2H-silver nickelate (P63/mmc); DFT (r2SCAN); density: 7.29 g/cm³; energy above competing phases: -44 meV/atom; cohesive energy: 4.11 eV/atom; states at Fermi level: 0.38 per eV per atom
InPS4 (I-4); r2SCAN+rVV10; density: 3.16 g/cm³; energy above competing phases: 1 meV/atom; cohesive energy: 3.58 eV/atom; vs experimental value: density = 3.177 g/cm³ (tetragonal, calculated from X-ray cell)
rhombohedral BeZnTeSe (R3m); r2SCAN+rVV10; density: 5.21 g/cm³; energy above competing phases: 73 meV/atom; cohesive energy: 3.36 eV/atom
tetragonal AuCuCs2O2 (P42/mnm); r2SCAN+U; density: 6.02 g/cm³; energy above competing phases: -3 meV/atom
monoclinic AlZr3Hf2Si2N (C2/c); DFT (r2SCAN); density: 7.84 g/cm³; energy above competing phases: 59 meV/atom; cohesive energy: 6.28 eV/atom; states at Fermi level: 0.35 per eV per atom
Li2PdSn (F-43m); DFT (r2SCAN); density: 6.24 g/cm³; energy above competing phases: -28 meV/atom; cohesive energy: 3.22 eV/atom; states at Fermi level: 0.33 per eV per atom
tetragonal SnHgK2Te4 (I-4); DFT (r2SCAN); density: 4.68 g/cm³; energy above competing phases: 44 meV/atom; cohesive energy: 2.46 eV/atom
orthorhombic Ge3Te2Se (Pnma); r2SCAN+rVV10; density: 5.69 g/cm³; energy above competing phases: 59 meV/atom; cohesive energy: 3.38 eV/atom